First-principles data

| Compound | Symmetry | Case | Method | Remark | Result | expt. |
|---|---|---|---|---|---|---|
| Sc<sub>2</sub>NiAs | Amm2 | - | r²SCAN, with independent particles | - | film's extinction coefficient k at 365 nm 1.95; film's refractive index n at 365 nm 2.31 | - |
| Mg<sub>2</sub>SiO<sub>4</sub> | Fd-3m | - | Boltzmann equation in the hybrid HSE06 | - | share of the lattice thermal conductivity that is tunnelling between modes at 300 K by the Boltzmann equation in HSE06 2.14 %; ratio of the best direction's lattice thermal conductivity to the worst's at 300 K by the Boltzmann equation in HSE06 1.00; lattice thermal conductivity in HSE06 at 300 K in the worst direction 30.3 W/(m K); mean width of the phonons, as a share of their frequency, at 300 K by the Boltzmann equation in HSE06 0.87 %; mean lattice thermal conductivity at 300 K by the Boltzmann equation in HSE06 30.25 W/(m K) | Mg2SiO4 (forsterite, Pnma): thermal conductivity 3 W/(m K) (ceramic, approximate typical value) |
| A15 V<sub>3</sub>Ir | - | (310) surface | r2SCAN | - | work function 4.34 eV | - |
| Sr<sub>2</sub>CuN<sub>2</sub> | I4/mmm | - | r2SCAN | the magnetic order is undecided | largest atomic moment 0.27 μB; magnetisation 0.00 T; size of the spin polarisation at Fermi level 0.00 %; lead of parallel spins over the best other order -2 meV per magnetic atom | - |